Computed values

Task: estimate the ωB97M-V//ωB97X-D3(BJ) result for the gas-phase dissociation GaCl(NMe2)2⁻ → GaCl(NMe2)⁻ + NMe2 (remark: not checked against measurements).
Answer: dissociation energy (T = 0 K) 1.31 eV

Q: What does ωB97M-V//ωB97X-D3(BJ) give for the gas-phase dissociation SiMe2(tBu)⁻ → SiMe(tBu) + CH3⁻ (remark: not checked against measurements)?
A: The dissociation energy (T = 0 K) is 3.64 eV.

Q: What does ωB97M-V//ωB97X-D3(BJ) give for the fragmentation pathway [CF₃SH]⁺ → CF₂SH + [F]⁺ (gas phase) (parent molecule: trifluoromethanethiol) (remark: not checked against measurements)?
A: The dissociation energy (T = 0 K) is 12.01 eV.

Q: What does ωB97M-V//ωB97X-D3(BJ) give for the gas-phase dissociation GaEtCl2⁺ → GaCl2⁺ + C2H5 (remark: not checked against measurements)?
A: The dissociation energy (T = 0 K) is 1.46 eV.

Task: estimate the ωB97M-V//ωB97X-D3(BJ) result for the unimolecular decomposition GeO₂⁻ → O + GeO⁻ in vacuum (remark: not checked against measurements).
Answer: dissociation energy (T = 0 K) 4.71 eV

Task: estimate the ωB97M-V//ωB97X-D3(BJ) result for the gas-phase dissociation Mg(NEt2)(OH)⁻ → Mg(NEt2)⁻ + OH (remark: not checked against measurements).
Answer: dissociation energy (T = 0 K) 3.81 eV

Task: estimate the ωB97M-V//ωB97X-D3(BJ) result for the gas-phase dissociation RhMeF2⁺ → RhMeF + F⁺ (remark: not checked against measurements).
Answer: dissociation energy (T = 0 K) 11.36 eV

Q: What does ωB97M-V//ωB97X-D3(BJ) give for the gas-phase dissociation Ga(NH2)2⁺ → Ga(NH2) + NH2⁺ (remark: not checked against measurements)?
A: The dissociation energy (T = 0 K) is 6.09 eV.

Task: estimate the ωB97M-V//ωB97X-D3(BJ) result for the gas-phase dissociation Zr(SiMe3)Cl3⁻ → ZrCl3⁻ + SiMe3 (remark: not checked against measurements; a ground state's spin is unsure).
Answer: dissociation energy (T = 0 K) 2.63 eV

Task: estimate the ωB97M-V//ωB97X-D3(BJ) result for the gas-phase dissociation InMe2(OPh)⁺ → InMe(OPh)⁺ + CH3 (remark: not checked against measurements).
Answer: dissociation energy (T = 0 K) 2.25 eV

Task: estimate the ωB97M-V//ωB97X-D3(BJ) result for the gas-phase dissociation HfH(NMe2)3⁺ → HfH(NMe2)2 + NMe2⁺ (remark: not checked against measurements; a ground state's spin is unsure; the ion is taken intact, though it has a lower isomer).
Answer: dissociation energy (T = 0 K) 5.74 eV

Task: estimate the ωB97M-V//ωB97X-D3(BJ) result for the fragmentation pathway [RuO(OH)₂]⁺ → Ru(OH)₂ + [O]⁺ (gas phase) (remark: not checked against measurements).
Answer: dissociation energy (T = 0 K) 8.96 eV